ZrNbW2N2 [Amm2]
functional: MACE-MPA-0 (machine-learned potential)
enthalpy of formation: -0.60 eV/atom